Computed values

In3AlP2As2 (space group Amm2), tin substituting for indium (site 2 of 2), 1-in-12 replacement
functional: GGA-PBEsol
remark: doubtful
substitutional energy: 0.88 eV

Ca2YCu4Ge4 (space group C2/m), hafnium substituting for calcium, 1-in-6 replacement
functional: PET-OMat-S (machine-learned potential)
substitutional energy: -0.22 eV